Formula	Case	Method	Remark	Result
clean (110) surface of tungsten	reaction HfCp2Me2 → Hf(C5H5)2Me* + Me* (HfCp2Me2 = bis(cyclopentadienyl)dimethylhafnium) at a full inhibitor layer of pyridine (bound by pyridine → C5H4N* + ½ H2; 4.7 per nm²), 1.48 nm² periodic slab, gas held at 10 Pa	transition-state theory on rev-vdW-DF2//r²SCAN+rVV10	not checked against measurements; a higher saddle may lie on the way; the reference layer relaxed to a lower form; with estimated vibrations	log10 of the net turnover frequency in s⁻¹ at 150 °C, neglecting competing reactions -35.2; log10 of the net turnover frequency in s⁻¹ at 250 °C, neglecting competing reactions -29.2; log10 of the net turnover frequency in s⁻¹ at 350 °C, neglecting competing reactions -25.1
amorphous Si3N4 with 4.3 NH2 and 4.3 NH per nm²	reaction Ru(PhEt)(Et-chd) → Ru(PhEt)* + Et-chd (Ru(PhEt)(Et-chd) = (1-ethyl-1,4-cyclohexadiene)(ethylbenzene)ruthenium) at a full inhibitor layer of acetylacetone (enol) (bound by Hacac + NH2* → C5H7O2* + NH3; 3.4 per nm²), less one molecule per cell,, 1.16 nm² cell, gas at 10 Pa	transition-state theory on optB88-vdW//r²SCAN+rVV10	not checked against measurements; from a constrained structure, not a true saddle; its edge-sharing tetrahedra may be unusually reactive; one patch of a glass that a learned potential made; the slab has a lower form; with estimated vibrations	log10 of the net turnover frequency in s⁻¹ at 150 °C, neglecting competing reactions -18.4; log10 of the net turnover frequency in s⁻¹ at 250 °C, neglecting competing reactions -13.8; log10 of the net turnover frequency in s⁻¹ at 350 °C, neglecting competing reactions -10.8
clean (110) surface of molybdenum	reaction Mo(cht)(CO)3 → Mo(cht)(CO)2* + CO* (Mo(cht)(CO)3 = tricarbonyl(cycloheptatriene)molybdenum) at a full inhibitor layer of butanethiol (bound by BuSH → C4H9S* + ½ H2; 5.9 per nm²), less one molecule per cell,, 1.54 nm² periodic slab, gas held at 10 Pa	transition-state theory on r²SCAN+rVV10	not checked against measurements; a higher saddle may lie on the way; a spectator ligand has slipped on or left its metal; from a constrained structure, not a true saddle; other bonds change too; the inhibitors move aside, over an unknown barrier; the top may be a constrained point on the way into the layer; with estimated vibrations	log10 of the net turnover frequency in s⁻¹ at 150 °C, neglecting competing reactions -21.4; log10 of the net turnover frequency in s⁻¹ at 250 °C, neglecting competing reactions -18.1; log10 of the net turnover frequency in s⁻¹ at 350 °C, neglecting competing reactions -15.8
bare Ru(0001)	reaction Ta(NMe2)5 → Ta(NMe2)4* + NMe2* (Ta(NMe2)5 = pentakis(dimethylamido)tantalum) at a full inhibitor layer of aniline (bound by aniline → C6H6N* + ½ H2; 1.9 per nm²), 1.57 nm² cell, gas at 10 Pa	transition-state theory on r²SCAN+rVV10	not checked against measurements; a product has no bond to the surface, and might desorb; the product can fall back, so it assumes a further step that takes 1 s; with estimated vibrations	log10 of the net turnover frequency in s⁻¹ at 150 °C, neglecting competing reactions -15.7; log10 of the net turnover frequency in s⁻¹ at 250 °C, neglecting competing reactions -14.0; log10 of the net turnover frequency in s⁻¹ at 350 °C, neglecting competing reactions -13.7
amorphous HfO2 with 6.7 OH per nm²	reaction O-H* + HfCp(NMe2)3 → O-Hf(C5H5)(NMe2)2* + HNMe2 (HfCp(NMe2)3 = (cyclopentadienyl)tris(dimethylamido)hafnium) at a full inhibitor layer of 3-hexyne (bound by hexyne + H* → C6H11*; 2.5 per nm²), less one molecule per cell,, 1.19 nm² cell, gas at 10 Pa	transition-state theory on rev-vdW-DF2//r²SCAN+rVV10	not checked against measurements; a spectator ligand has slipped on or left its metal; includes a rearrangement of the surface; one patch of a glass that a learned potential made; with estimated vibrations	log10 of the net turnover frequency in s⁻¹ at 150 °C, neglecting competing reactions -2.1; log10 of the net turnover frequency in s⁻¹ at 250 °C, neglecting competing reactions -3.0; log10 of the net turnover frequency in s⁻¹ at 350 °C, neglecting competing reactions -3.7
a-SiO$_2$ slab with 4.1 surface OH per nm²	reaction O-H* + Ru(EtCp)(dmpd) → O-Ru(EtCp)* + Hdmpd (Ru(EtCp)(dmpd) = (2,4-dimethylpentadienyl)(ethylcyclopentadienyl)ruthenium) at a full inhibitor layer of (dimethylamino)trimethylsilane (bound by SiMe3(NMe2) + H* → SiC3H9* + C2H7N; 2.8 per nm²), 1.45 nm² periodic slab, gas held at 10 Pa	transition-state theory on r²SCAN+rVV10	not checked against measurements; from a constrained structure, not a true saddle; one patch of a glass that a learned potential made; the slab has a lower form; with estimated vibrations	log10 of the net turnover frequency in s⁻¹ at 150 °C, neglecting competing reactions -27.4; log10 of the net turnover frequency in s⁻¹ at 250 °C, neglecting competing reactions -22.5; log10 of the net turnover frequency in s⁻¹ at 350 °C, neglecting competing reactions -19.1
clean (111) surface of copper	reaction SiH3(NSi2H6) → SiH2(NSi2H6)* + H*, 0.88 nm² periodic slab, gas held at 10 Pa	transition-state theory on rev-vdW-DF2//r²SCAN+rVV10	this method missed its lab check on sticking probabilities; assumes that the H is carried off	log10 of the net turnover frequency in s⁻¹ at 150 °C, neglecting competing reactions 4.4; log10 of the net turnover frequency in s⁻¹ at 250 °C, neglecting competing reactions 3.9; log10 of the net turnover frequency in s⁻¹ at 350 °C, neglecting competing reactions 3.2; log10 of the net turnover frequency in s⁻¹ at 450 °C, neglecting competing reactions 2.5
a-Al$_2$O$_3$ slab with 7.2 surface OH per nm²	reaction [C4H9O3P]H* + Mo(NtBu)2(NMe2)2 → [C4H9O3P]Mo(NtBu)2(NMe2)* + HNMe2 (Mo(NtBu)2(NMe2)2 = bis(tert-butylimido)bis(dimethylamido)molybdenum) at a full inhibitor layer of butylphosphonic acid (bound by BuPO3H2 + OH* → PC4H10O3* + H2O; 5.4 per nm²), less one molecule per cell,, 1.11 nm² periodic slab, gas held at 10 Pa	transition-state theory on optB88-vdW//r²SCAN+rVV10	not checked against measurements; a chelated product may be lower; an upper limit; crowded by its periodic images; one patch of a glass that a learned potential made; the reference layer relaxed to a lower form; the slab has a lower form; with estimated vibrations	log10 of the net turnover frequency in s⁻¹ at 150 °C, neglecting competing reactions 4.2; log10 of the net turnover frequency in s⁻¹ at 250 °C, neglecting competing reactions 4.1; log10 of the net turnover frequency in s⁻¹ at 350 °C, neglecting competing reactions 4.1
clean (100) surface of TiN	reaction [C2F3O2]* + Ru(EtCp)2 → EtCp* + [C2F3O2]Ru(EtCp)* (Ru(EtCp)2 = bis(ethylcyclopentadienyl)ruthenium) at a full inhibitor layer of CF3COOH (bound by CF3COOH → C2O2F3* + ½ H2; 5.6 per nm²), less one molecule per cell,, 1.78 nm² periodic slab, gas held at 10 Pa	transition-state theory on rev-vdW-DF2//r²SCAN+rVV10	not checked against measurements; a lower path may exist; from a constrained structure, not a true saddle; the final products' energy is unknown; with estimated vibrations	log10 of the net turnover frequency in s⁻¹ at 150 °C, neglecting competing reactions -59.6; log10 of the net turnover frequency in s⁻¹ at 250 °C, neglecting competing reactions -48.4; log10 of the net turnover frequency in s⁻¹ at 350 °C, neglecting competing reactions -40.7